TiTaCu5Pt (space group Pmm2), -2.4% biaxial strain in the (001) plane | hybrid DFT (HSE06) | average DOS within approximately ±0.2 eV of the Fermi level: 0.493 states/eV per atom
Ta₄Sc₅S (space group I4/mmm) | r2SCAN+SOC (remark: doubtful) | average DOS within approximately ±0.2 eV of the Fermi level: 0.798 states/eV per atom
TiSe (titanium monoselenide) (space group P-6m2), same cell size and shape as ZrSe | hybrid DFT (HSE06) | average DOS within approximately ±0.2 eV of the Fermi level: 0.131 states/eV per atom
Al₄NiCoIr₂ (space group P4mm) | rVV10 | average DOS within approximately ±0.2 eV of the Fermi level: 0.327 states/eV per atom | spin polarisation of the electronic states near the Fermi level: 25.73 % | max. atomic spin moment m_s: 0.568 μB